Relaxed structures from a DFT study of Ca on Al's site next to a vacancy of Al in AlN (P63mc)

They can include metastable forms and reference structures, such as a clean host or a free molecule. Learned potentials proposed many of the starting structures, and made any amorphous part.

A periodic cell (Al78CaN80, charge -1, net moment 1 μB), relaxed in HSE06:
159
Lattice="-12.4285 0 0 6.2142 -5.3817 9.9579 -1.5536 13.4542 0" pbc="T T T"
Al -7.74 4.472 0
Al -9.311 7.035 0.025
Al -10.725 9.711 0.023
Al -7.865 9.751 0.017
Al -6.02 12.717 0.095
N -4.679 -0.907 1.894
N -1.56 -0.905 1.893
N -9.331 1.814 1.907
N -6.224 1.79 1.897
N -3.119 1.781 1.884
N -0.005 1.792 1.905
N -10.884 4.487 1.906
N -7.762 4.488 1.908
N -4.659 4.485 1.891
N -1.556 4.484 1.885
N -9.316 7.146 1.926
N -6.215 7.18 1.888
N -3.108 7.177 1.892
N 0.007 7.182 1.886
N -10.86 9.857 1.895
N -7.775 9.853 1.892
N -4.673 9.87 1.885
N -1.541 9.866 1.89
N -10.849 -0.908 2.124
N -7.799 -0.918 2.147
Al -3.1 8.986 2.449
Al -10.866 0.893 2.516
Al -7.791 0.861 2.468
Al -4.69 0.912 2.499
Al -1.549 0.89 2.478
Al -9.323 3.586 2.49
Al -6.218 3.573 2.473
Al -3.107 3.58 2.462
Al -0.001 3.579 2.48
Al -10.883 6.27 2.501
Al -7.752 6.27 2.507
Al -4.665 6.276 2.469
Al -1.545 6.277 2.458
Al -9.32 8.951 2.512
Al -6.217 8.966 2.49
Al 0.003 8.974 2.487
Al -7.825 11.664 2.496
Al -4.653 11.654 2.495
Al -1.534 11.669 2.499
Al -10.852 11.655 2.61
N -3.107 8.998 4.325
N -6.178 -1.821 4.408
N -3.111 -1.783 4.372
N -0.026 -1.803 4.406
N -7.771 0.931 4.416
N -4.666 0.888 4.387
N -1.551 0.891 4.38
N 1.554 0.925 4.429
N -9.32 3.606 4.395
N -6.21 3.585 4.374
N -3.101 3.567 4.356
N 0.003 3.588 4.382
N -7.747 6.283 4.413
N -4.659 6.271 4.374
N -1.544 6.269 4.355
N 1.549 6.28 4.406
N -9.321 8.956 4.398
N -6.211 8.953 4.388
N 0 8.954 4.393
N -9.332 -1.842 4.5
Al -7.757 -0.895 4.915
Al -4.651 4.461 4.929
Al -1.557 4.471 4.938
Al -3.095 7.213 4.868
Al -4.66 -0.908 4.989
Al -1.556 -0.903 4.983
Al 1.54 -0.897 4.954
Al -9.317 1.807 4.988
Al -6.22 1.794 4.979
Al -3.105 1.774 4.963
Al -0.003 1.795 4.981
Al -7.758 4.479 4.977
Al 1.554 4.481 4.979
Al -9.314 7.167 4.987
Al -6.193 7.174 5.01
Al -0.011 7.168 4.981
Al 1.551 9.839 5.021
Al -7.764 9.86 4.985
Al -4.655 9.876 4.956
Al -1.559 9.87 4.972
N -3.077 7.259 6.714
N -3.105 -3.56 6.82
N -4.629 4.449 6.823
N -1.563 4.466 6.833
N -6.227 -3.599 6.866
N 0.013 -3.584 6.856
N 3.103 -3.617 6.912
N -7.76 -0.891 6.859
N -4.661 -0.903 6.882
N -1.551 -0.901 6.877
N 1.545 -0.888 6.876
N -6.2 1.801 6.885
N -3.102 1.758 6.856
N -0.008 1.803 6.886
N 3.108 1.807 6.891
N -7.751 4.478 6.87
N 1.554 4.487 6.885
N -0.037 7.149 6.915
N -9.317 7.168 6.88
N -6.137 7.157 6.959
Al -4.498 6.256 7.287
Al 3.108 -1.786 7.427
Al -7.763 0.898 7.447
Al -6.192 3.598 7.45
Al -1.653 6.279 7.352
Al -6.222 -1.797 7.461
Al -3.102 -1.794 7.481
Al 0.002 -1.801 7.47
Al -4.659 0.882 7.468
Al -1.548 0.879 7.468
Al 1.553 0.9 7.455
Al -3.093 3.533 7.457
Al -0.01 3.597 7.451
Al 3.118 3.595 7.472
Al -7.753 6.268 7.497
Al 1.55 6.279 7.461
Al -6.193 9.028 7.477
Al -3.118 9.004 7.489
Al -0.025 8.969 7.463
Al 3.116 8.96 7.482
N -3.75 5.934 9.101
N -2.373 5.94 9.115
N -4.646 -4.253 9.305
N -1.599 -4.323 9.298
N 3.108 -1.772 9.348
N -7.818 6.225 9.336
N 1.539 -4.462 9.363
N 4.656 -4.484 9.378
N -6.249 -1.767 9.363
N 0.027 -1.785 9.371
N -3.107 -1.699 9.374
N -4.684 0.876 9.368
N -1.518 0.868 9.366
N 1.554 0.915 9.363
N 4.663 0.927 9.36
N -3.079 3.36 9.355
N -6.157 3.64 9.358
N -0.031 3.629 9.357
N 3.099 3.591 9.374
N 1.52 6.29 9.365
Al -0.077 -3.605 9.947
Al 3.119 -3.551 9.94
Al -3.083 -3.503 9.94
Al 1.553 -0.888 9.942
Al 4.654 -0.874 9.939
Al -6.205 1.809 9.942
Al -0.001 1.802 9.944
Al 3.104 1.802 9.945
Ca -5.683 7.13 9.879
Al -6.2 -3.569 9.953
Al -4.687 -0.906 9.956
Al 1.542 4.49 9.952
Al 4.668 4.505 9.95
Al 3.174 7.171 9.954

A periodic cell (Al78CaN80, charge -2, net moment 2 μB), relaxed in HSE06:
159
Lattice="-12.4285 0 0 6.2142 -5.3817 9.9579 -1.5536 13.4542 0" pbc="T T T"
Al -10.894 4.482 0
Al -7.733 4.471 0.001
Al -9.3 7.061 0.025
Al -10.762 9.702 0.019
Al -7.848 9.871 0.005
Al -6.139 12.56 0.022
Al -3.03 12.552 0.002
N -4.654 -0.901 1.905
N -1.536 -0.899 1.906
N -9.328 1.815 1.911
N -6.215 1.787 1.901
N -3.103 1.787 1.894
N 0.005 1.801 1.912
N -10.881 4.489 1.909
N -7.758 4.487 1.909
N -4.653 4.484 1.898
N -1.552 4.487 1.887
N -9.314 7.148 1.927
N -6.21 7.179 1.895
N -3.104 7.176 1.895
N 0.007 7.179 1.889
N -10.865 9.854 1.898
N -7.772 9.862 1.901
N -4.662 9.873 1.89
N -1.538 9.866 1.895
N -10.845 -0.903 2.151
N -7.788 -0.917 2.169
Al -10.862 0.899 2.53
Al -7.782 0.863 2.469
Al -4.671 0.897 2.481
Al -1.54 0.893 2.484
Al -9.32 3.588 2.492
Al -6.213 3.568 2.471
Al -3.098 3.579 2.469
Al 0 3.586 2.492
Al -10.88 6.274 2.503
Al -7.751 6.272 2.504
Al -4.661 6.278 2.475
Al -1.545 6.277 2.467
Al -9.313 8.959 2.501
Al -6.215 8.976 2.479
Al -3.099 8.986 2.455
Al 0.004 8.971 2.493
Al -7.797 11.675 2.491
Al -4.647 11.668 2.485
Al -1.529 11.668 2.513
Al -10.845 11.652 2.611
N -3.101 8.993 4.335
N -6.17 -1.814 4.414
N -3.099 -1.781 4.375
N -0.021 -1.806 4.42
N -7.77 0.936 4.42
N -4.658 0.896 4.387
N -1.544 0.896 4.391
N 1.555 0.931 4.441
N -9.322 3.609 4.398
N -6.212 3.584 4.37
N -3.09 3.576 4.364
N -0.001 3.599 4.397
N -7.749 6.283 4.406
N -4.657 6.274 4.379
N -1.543 6.274 4.357
N 1.549 6.283 4.405
N -9.319 8.959 4.394
N -6.208 8.959 4.382
N 0.001 8.953 4.395
N -9.329 -1.844 4.504
Al -7.753 -0.895 4.908
Al -4.651 4.458 4.926
Al -3.088 7.209 4.896
Al -4.65 -0.903 4.984
Al -1.551 -0.901 4.988
Al 1.546 -0.897 4.957
Al -9.314 1.811 4.996
Al -6.214 1.793 4.976
Al -3.101 1.782 4.969
Al -0.001 1.805 4.995
Al -7.757 4.481 4.976
Al -1.557 4.491 4.975
Al 1.554 4.489 4.991
Al -9.314 7.172 4.986
Al -6.199 7.181 4.999
Al -0.013 7.168 4.998
Al 1.553 9.836 5.026
Al -7.762 9.865 4.978
Al -4.651 9.878 4.953
Al -1.554 9.865 4.984
N -3.084 7.249 6.74
N -3.102 -3.557 6.82
N -4.641 4.435 6.806
N -6.227 -3.592 6.861
N 0.018 -3.588 6.866
N 3.107 -3.618 6.916
N -7.76 -0.891 6.859
N -4.654 -0.898 6.882
N -1.545 -0.897 6.884
N 1.549 -0.887 6.882
N -6.201 1.795 6.883
N -3.098 1.769 6.864
N -0.006 1.812 6.895
N 3.109 1.808 6.897
N -7.753 4.477 6.868
N -1.566 4.493 6.874
N 1.556 4.491 6.891
N -9.313 7.173 6.874
N -6.161 7.17 6.933
N -0.029 7.157 6.912
Al -4.539 6.25 7.278
Al 3.111 -1.791 7.435
Al -7.764 0.894 7.449
Al -6.218 -1.793 7.457
Al -3.098 -1.792 7.483
Al 0.007 -1.805 7.477
Al -4.654 0.887 7.47
Al -1.545 0.887 7.476
Al 1.553 0.902 7.463
Al -6.196 3.59 7.45
Al -3.097 3.551 7.477
Al -0.012 3.611 7.477
Al 3.116 3.598 7.48
Al -7.757 6.271 7.495
Al -1.651 6.308 7.487
Al 1.556 6.286 7.486
Al -6.195 9.033 7.469
Al -3.119 8.997 7.496
Al -0.017 8.961 7.488
Al 3.121 8.961 7.487
N -3.967 5.914 9.083
N -2.607 5.965 9.151
N -1.592 -4.314 9.303
N -4.644 -4.23 9.296
N -7.801 6.22 9.335
N 1.551 -4.497 9.381
N 4.677 -4.479 9.381
N -6.243 -1.757 9.362
N 0.033 -1.791 9.377
N 3.11 -1.791 9.355
N -3.102 -1.695 9.376
N -4.676 0.883 9.371
N -1.516 0.869 9.373
N 1.555 0.907 9.37
N 4.658 0.914 9.361
N -3.069 3.389 9.372
N -6.18 3.606 9.358
N -0.022 3.617 9.372
N 3.102 3.582 9.378
N 1.611 6.295 9.375
Al -0.053 -3.626 9.947
Al 3.113 -3.589 9.947
Al -3.076 -3.5 9.941
Al 1.561 -0.896 9.947
Al 4.652 -0.884 9.942
Al -6.211 1.796 9.945
Al 3.104 1.799 9.948
Ca -5.733 7.148 9.895
Al -6.196 -3.557 9.955
Al 0 1.809 9.95
Al 1.547 4.506 9.95
Al 4.666 4.5 9.951

A periodic cell (Al78CaN80, charge -1, net moment 3 μB), relaxed in HSE06:
159
Lattice="-12.4285 0 0 6.2142 -5.3817 9.9579 -1.5536 13.4542 0" pbc="T T T"
Al -9.33 1.827 0.004
Al -10.873 4.488 0.001
Al -9.312 7.157 0.006
Al -9.312 12.534 0.002
Al -6.233 12.56 0.004
Ca -12.531 12.503 0.309
N -1.771 -0.77 1.802
N -1.556 9.606 1.797
N -7.754 -0.903 1.911
N -4.666 -0.895 1.905
N -9.315 1.814 1.913
N -6.215 1.789 1.901
N -3.105 1.808 1.895
N 0.011 1.813 1.908
N -10.871 4.49 1.905
N -7.755 4.49 1.9
N -4.665 4.481 1.887
N -1.559 4.495 1.896
N -9.314 7.169 1.906
N -6.212 7.175 1.891
N -3.125 7.159 1.893
N 0.009 7.174 1.902
N -10.857 9.867 1.904
N -7.764 9.867 1.904
N -4.668 9.865 1.895
Al -7.779 0.89 2.493
Al -4.657 0.901 2.485
Al -1.532 0.951 2.508
Al -9.31 3.599 2.49
Al -6.212 3.58 2.483
Al -3.11 3.6 2.482
Al -0.002 3.606 2.49
Al -10.868 6.276 2.49
Al -7.758 6.278 2.491
Al -4.675 6.266 2.487
Al -1.557 6.286 2.481
Al -3.159 8.94 2.504
Al -9.311 8.964 2.492
Al -6.221 8.96 2.489
Al 0.055 8.967 2.511
Al -4.701 11.632 2.514
Al -7.767 11.661 2.499
N -10.81 -0.857 2.557
Al -10.867 0.965 2.614
Al -10.817 11.635 2.614
N -6.185 -1.792 4.395
N -3.104 -1.793 4.394
N -7.763 0.897 4.399
N -4.652 0.898 4.389
N -1.549 0.915 4.396
N -9.309 3.612 4.389
N -6.208 3.584 4.38
N -3.107 3.595 4.382
N -0.015 3.615 4.391
N -7.757 6.282 4.39
N -4.668 6.278 4.386
N -1.56 6.29 4.38
N 1.552 6.281 4.386
N -9.307 8.954 4.387
N -6.205 8.968 4.389
N -3.112 8.965 4.384
N 0.014 8.97 4.395
N -9.204 -1.855 4.491
N 1.556 1.031 4.491
N -0.019 -1.807 4.642
Al 1.597 -0.871 4.629
Al -7.726 -0.893 5.022
Al -4.653 -0.893 4.991
Al -1.585 -0.865 5.001
Al -9.296 1.826 5.012
Al -6.209 1.793 4.977
Al -3.11 1.806 4.981
Al -0.011 1.833 5.023
Al -7.756 4.488 4.972
Al -4.662 4.485 4.975
Al -1.562 4.501 4.98
Al 1.554 4.486 4.973
Al -9.317 7.17 4.973
Al -6.213 7.179 5.006
Al -3.116 7.172 4.981
Al -0.002 7.171 4.976
Al -1.55 9.818 5.001
Al 1.578 9.841 5.024
Al -7.762 9.867 4.98
Al -4.657 9.867 4.993
N 1.557 -0.898 6.818
N -6.22 -3.58 6.865
N -3.098 -3.583 6.874
N -0.004 -3.608 6.894
N 3.104 -3.607 6.906
N -7.747 -0.885 6.908
N -4.653 -0.898 6.888
N -1.564 -0.887 6.892
N -6.206 1.788 6.876
N -3.108 1.795 6.878
N -0.019 1.81 6.907
N 3.124 1.796 6.896
N -7.767 4.463 6.859
N -4.659 4.475 6.859
N -1.562 4.492 6.88
N 1.545 4.482 6.869
N -9.341 7.18 6.859
N -6.224 7.173 6.906
N -3.11 7.181 6.865
N -0.014 7.175 6.868
Al 0.025 -1.783 7.423
Al 3.09 -1.781 7.42
Al 1.552 0.872 7.416
Al 1.537 6.277 7.45
Al -6.209 -1.794 7.485
Al -3.104 -1.797 7.487
Al -7.761 0.903 7.481
Al -4.657 0.896 7.474
Al -1.558 0.902 7.483
Al -6.207 3.585 7.451
Al -3.111 3.589 7.474
Al -0.009 3.597 7.479
Al 3.096 3.582 7.458
Al -7.799 6.26 7.464
Al -4.654 6.268 7.496
Al -1.567 6.284 7.475
Al -6.217 8.986 7.499
Al -3.118 8.964 7.485
Al -0.002 8.961 7.482
Al 3.115 8.971 7.464
N -4.667 -4.285 9.329
N 0 -1.803 9.349
N 3.104 -1.79 9.35
N 1.539 0.876 9.345
N 3.048 3.53 9.346
N -6.208 3.58 9.348
N 4.411 6.132 9.287
N -4.504 6.173 9.326
N 1.479 6.268 9.34
N -1.561 -4.488 9.383
N 1.551 -4.484 9.38
N 4.664 -4.476 9.358
N -3.087 -1.756 9.379
N -6.232 -1.749 9.378
N -4.659 0.899 9.373
N -1.548 0.894 9.376
N 4.657 0.911 9.38
N -3.084 3.545 9.371
N -0.01 3.586 9.374
N -1.536 6.277 9.37
Al 3.11 -3.579 9.942
Al 1.548 -0.908 9.932
Al 4.645 -0.883 9.948
Al 0.005 1.79 9.942
Al 3.078 1.766 9.942
Al 4.603 4.423 9.864
Al -4.626 4.462 9.945
Al 1.54 4.484 9.941
Al 3.032 7.157 9.869
Al -0.009 -3.588 9.954
Al -6.212 -3.542 9.952
Al -1.535 -0.894 9.953
Al -6.213 1.798 9.956
Al -1.558 4.485 9.956

A periodic cell (Al78CaN80, charge -2, net moment 2 μB), relaxed in HSE06:
159
Lattice="-12.4285 0 0 6.2142 -5.3817 9.9579 -1.5536 13.4542 0" pbc="T T T"
Al -12.416 1.826 0.005
Al -9.32 1.832 0.002
Al -6.223 1.788 0.002
Al -10.878 4.488 0.001
Al -9.3 7.148 0.003
Al -4.654 9.877 0.001
Al -9.241 12.525 0.025
Al -3.108 12.539 0.007
Al -6.198 12.556 0.021
Ca -12.261 12.495 0.362
N -7.648 -0.834 1.846
N -10.875 9.609 1.791
N -4.642 -0.9 1.914
N -1.585 -0.9 1.912
N -9.332 1.811 1.912
N -6.211 1.819 1.902
N -3.105 1.795 1.904
N -0.013 1.832 1.912
N -10.876 4.499 1.905
N -7.759 4.494 1.898
N -4.658 4.49 1.885
N -1.565 4.497 1.892
N -9.307 7.166 1.904
N -6.206 7.179 1.892
N -3.113 7.173 1.891
N -0.007 7.179 1.899
N -7.754 9.865 1.894
N -4.661 9.869 1.904
N -1.573 9.87 1.905
Al -7.782 0.859 2.468
Al -4.672 0.894 2.477
Al -1.54 0.891 2.493
Al -9.314 3.597 2.489
Al -6.211 3.59 2.479
Al -3.11 3.586 2.477
Al -0.01 3.61 2.491
Al -10.873 6.291 2.49
Al -7.751 6.278 2.489
Al -4.662 6.276 2.481
Al -1.563 6.281 2.478
Al -9.271 8.963 2.503
Al -6.21 8.973 2.489
Al -3.119 8.965 2.486
Al -0.053 8.975 2.511
Al -7.799 11.684 2.476
Al -4.674 11.664 2.503
N 1.412 -0.824 2.578
Al -10.89 0.982 2.617
Al -1.644 11.64 2.617
N -6.215 -1.793 4.391
N -3.135 -1.793 4.402
N -7.773 0.918 4.391
N -4.665 0.9 4.386
N -1.552 0.899 4.403
N -9.31 3.622 4.391
N -6.214 3.595 4.38
N -3.105 3.589 4.378
N -0.012 3.622 4.393
N -7.756 6.292 4.387
N -4.664 6.275 4.382
N -1.555 6.286 4.375
N 1.557 6.29 4.387
N -9.321 8.969 4.387
N -6.219 8.969 4.389
N -3.124 8.953 4.381
N -0.017 8.968 4.396
N -0.132 -1.866 4.5
N 1.549 1.045 4.5
N -9.325 -1.806 4.649
Al 1.494 -0.866 4.581
Al -7.748 -0.869 4.962
Al -4.676 -0.896 4.98
Al -1.599 -0.894 5.027
Al -9.302 1.833 5.014
Al -6.218 1.799 4.966
Al -3.111 1.792 4.969
Al -0.024 1.836 5.02
Al -7.758 4.501 4.978
Al -4.661 4.479 4.965
Al -1.561 4.499 4.974
Al 1.557 4.495 4.98
Al -9.312 7.177 4.984
Al -6.207 7.182 5.003
Al -3.111 7.174 4.968
Al -0.002 7.172 4.98
Al -1.583 9.837 5.03
Al 1.545 9.825 5.004
Al -7.769 9.876 4.984
Al -4.665 9.868 4.983
N 1.544 -0.894 6.835
N -4.653 4.459 6.847
N -3.084 7.182 6.844
N -6.219 -3.586 6.872
N -3.098 -3.583 6.869
N 0.001 -3.614 6.911
N 3.109 -3.61 6.899
N -7.759 -0.887 6.879
N -4.665 -0.897 6.885
N -1.574 -0.886 6.911
N -6.21 1.791 6.87
N -3.107 1.785 6.867
N -0.019 1.815 6.908
N 3.125 1.812 6.904
N -7.762 4.486 6.865
N -1.549 4.49 6.867
N 1.56 4.491 6.881
N -9.313 7.181 6.871
N -6.195 7.173 6.9
N 0.011 7.173 6.869
Al 0.017 -1.787 7.424
Al 3.08 -1.778 7.416
Al 1.554 0.877 7.414
Al -6.214 3.588 7.449
Al -3.093 3.578 7.449
Al -6.22 -1.795 7.474
Al -3.113 -1.797 7.487
Al -7.763 0.9 7.469
Al -4.66 0.897 7.466
Al -1.556 0.899 7.483
Al 0.004 3.601 7.479
Al 3.115 3.599 7.481
Al -7.76 6.278 7.509
Al -4.617 6.26 7.464
Al -1.546 6.282 7.469
Al 1.565 6.287 7.477
Al -6.208 8.982 7.506
Al -3.115 8.96 7.483
Al 0 8.959 7.491
Al 3.119 8.967 7.486
N -4.654 -4.296 9.336
N 3.107 -1.795 9.349
N 1.553 0.887 9.346
N -3.043 3.517 9.337
N -6.214 3.582 9.345
N -4.386 6.125 9.266
N 4.533 6.193 9.343
N -1.475 6.263 9.346
N -1.561 -4.484 9.365
N 1.559 -4.487 9.385
N 4.668 -4.483 9.384
N -6.232 -1.755 9.372
N -3.091 -1.751 9.381
N 0.004 -1.802 9.352
N -4.657 0.902 9.371
N -1.534 0.892 9.377
N 4.661 0.905 9.371
N 0.017 3.588 9.373
N 3.09 3.561 9.375
N 1.544 6.283 9.369
Al 1.552 -0.905 9.928
Al 4.646 -0.888 9.945
Al 0.016 1.794 9.943
Al 3.094 1.781 9.941
Al -4.591 4.43 9.859
Al -1.538 4.485 9.947
Al 4.637 4.474 9.948
Al 3.114 -3.585 9.956
Al -1.531 -0.896 9.95
Al -6.213 1.801 9.952
